Calculations on HCOOH* → HCO* + OH* on CO/Ru(0001) (CO precoverage = 5.9 nm⁻²) (supercell area of 1.02 nm²) with harmonic transition-state theory on optB88-vdW//rev-vdW-DF2 (remark: the same calculation in rev-vdW-DF2 missed its lab check on clean surfaces' barriers; an adsorbed state may be short-lived) yield a 300 °C reverse rate constant per site at unit coverages, log10(k/s⁻¹) of 5.4. Calculations on the reaction RhCp(CO)2* + O* → Rh(CO)2* + cyclo[CH(O)CHCHCHCH]* on Rh(111) with harmonic transition-state theory on RPBE//rev-vdW-DF2 (remark: a ligand is bound by another atom than usual; only an estimate, as no saddle converged) yield a 300 °C reverse rate constant per site at unit coverages, log10(k/s⁻¹) of -1.3.